- BaTe(100) covered by FeNi3(100): r2SCAN+rVV10 (remark: this method failed a lab check: work of separation) interface separation energy 1.50 J/m²